Simulation summary

POI₃ in Pnma / PBE+D3 / total magnetic moment per atom: 0.00 μB/atom